Mo(PF3)4(ads) → Mo(PF3)3(ads) + PF3(ads) on Mo5Si3(110) with Si termination
functional: r2SCAN+rVV10//rev-vdW-DF2
remark: the same calculation in rev-vdW-DF2 missed its lab check; no saddle was found on the path
forward barrier on the proposed reaction coordinate, measured from the adsorbed reactant: 0.65 eV

In-Ga-O in the amorphous phase (In:Ga at. ratio 1:1), O atom (bonded to 2 In and 1 Ga; 3.83 Å from the defect) at an O vacancy holding one H (charge +1; as H on metal; the missing O was bonded to 1 In and 2 Ga; nearest metals Ga at 1.9 Å, In at 2.3 Å, Ga at 2.8 Å, In at 3.5 Å and In at 3.6 Å)
functional: r2SCAN meta-GGA
remark: not checked against measurements; a learned potential made the glass; without the cell's charged background, about 0.2 eV higher per unit of positive charge; with the core hole its sign may differ
initial-state O 1s core-level binding energy shift relative to the O average in the defect-free film: -0.20 eV
initial-state oxygen 1s core-electron binding energy minus that of the same atom without the defect: -0.03 eV

bare Cu(111), C atom (in C8H13Pt; bonded to H, 2 C and Pt; one of 4 alike) of the adsorbed product of the step Pt(MeCp)Me3 → Pt(MeCp)Me2* + Me*, coverage 1.14 per nm²
functional: r2SCAN+rVV10
remark: the product may have lower forms
C-H bond distance: 1.08 Å
minimum C–C bond length: 1.42 Å
d_max(C–C): 1.43 Å
C-Pt bond distance: 2.38 Å
Δz above the uppermost heavy atom of the adsorbate-free surface: 4.7 Å

clean (110) facet of GaSb, etch step XeF2(g) → 2 F (each on 1 Ga) + Xe (near the surface, with no covalent bond to it) (XeF2 breaking its Xe-F bond), computational cell spanning 1.58 nm² in the surface plane
functional: rev-vdW-DF2//r2SCAN+rVV10
remark: not checked against measurements
product energy relative to the separated reactants: -4.80 eV

zinc-blende GaP (F-43m), Zn on Ga's site next to a vacancy of P, charge +1, spin 1/2, about C3v symmetry, nucleus: P with 4 Ga at 2.32 to 2.39 Å, 2.32 Å from the atom with the most spin, mean of 6 alike
functional: HSE06 hybrid DFT
remark: this charge is never the stable one; the isotropic part lacks core polarization
³¹P A-tensor principal component of least magnitude: 0.81 MHz
³¹P A-tensor principal component of second-largest magnitude: 2.38 MHz
³¹P A-tensor principal component of greatest magnitude: 11.8 MHz

InGaZnO4 (amorphous), O atom (bonded to 2 Ga and 3 Zn; to 2 Ga and 2 Zn without the defect; 3.16 Å from the defect) at an O vacancy with one H 2.7 Å away (charge -1; as H on metal; the missing O was bonded to 1 In and 3 Zn; the metals nearest to the vacant site are In at 1.4 Å, Zn at 2.2 Å, Zn at 2.4 Å, Zn at 3.0 Å and In at 3.2 Å)
functional: r2SCAN meta-GGA
remark: such values missed their lab check; a learned potential made the glass; metals trap two of the electrons, and in HSE06 such forms are almost never as stable as charge +1; includes a lasting rearrangement of the glass
¹⁷O C_Q: -2.09 MHz
quadrupole asymmetry parameter η: 0.47

amorphous In-Ga-Zn oxide (In:Ga:Zn = 2:3:1), O atom (bonded to 1 In, 1 Ga and 2 Zn; 2.90 Å from the defect) at an O vacancy (charge +2; the missing O was bonded to 2 Ga and 1 Zn; nearest metals Ga at 2.0 Å, Zn at 2.1 Å, Zn at 2.7 Å, Ga at 3.2 Å and Ga at 3.2 Å)
functional: HSE06 on r2SCAN geometries
remark: such values missed their lab check; a learned potential made the glass; includes a lasting rearrangement of the glass
¹⁷O C_Q: 3.63 MHz

AlN(0001), with OH on three in four of the top Al atoms and H2O on the rest, after adsorbing 6.0 HCl per nm², removal of one surface atom as NH3(g), 1.00 nm² cell
functional: RPBE//r2SCAN+rVV10
remark: not checked against measurements; a rebuilt layer, which a real surface needn't reach; an upper bound; the polar slab has an unscreened field; the starting surface has a lower form
minimum removal energy over the sites sampled, any ligands coming from the surface: 0.04 eV

added oxygen atom in amorphous Ta4N5, in one cell, at the most stable site, with nearby atoms Ta 2.13, Ta 2.15, Ta 2.25, Ta 2.33, N 2.44 Å away, without zero-point energy
functional: RPBE on rescaled r2SCAN geometries
remark: not checked against measurements; a most stable site has a host atom moved to another place, and a lower one may have been missed; a learned potential made the glass
absorption energy per atom at the most stable site relative to triplet-state O2 gas: -3.79 eV

antipolar orthorhombic (Pbca) HfO2 with Sr on 3.12% of the cation sites and Mo on 3.12% of the cation sites, stress-free, one quasi-random Hf30SrMoO64 cell
functional: HSE06 on r2SCAN+rVV10 geometries
remark: not checked against measurements
calculated band-gap energy (counting any defect levels): 2.96 eV

4H-SiC (P63mc), vanadium (V, which isn't a vacancy) on Si's site next to interstitial H, 4H polytype, charge -2, spin 1, on the quasi-cubic site of Si, about Cs symmetry, nucleus: Si with 4 C at 1.82 to 1.90 Å, 3.11 Å from the atom with the most spin, mean of 2 alike
functional: HSE06 hybrid DFT
remark: the isotropic part lacks core polarization
isotropic part of the ²⁹Si hyperfine tensor: -15.9 MHz
anisotropic part b of the silicon-29 hyperfine interaction (where A∥ = a + 2b): -0.95 MHz

added argon atom in amorphous WSi2, in one cell, at the most stable site, with nearby atoms Si 2.72, Si 2.78, Si 2.86, Si 2.92, Si 3.05, Si 3.13, Si 3.37, W 3.37, Si 3.40, Si 3.42, Si 3.43, W 3.44, W 3.63, W 3.70, W 3.72, W 3.73, W 4.07, W 4.19 Å away, without zero-point energy
functional: RPBE on rescaled r2SCAN geometries
remark: not checked against measurements; a site's energy may be too low, if the glass itself settled; a most stable site has a host atom moved to another place, and a lower one may have been missed; a learned potential made the glass
dissolution energy at the most stable site per atom, from Ar gas: 4.00 eV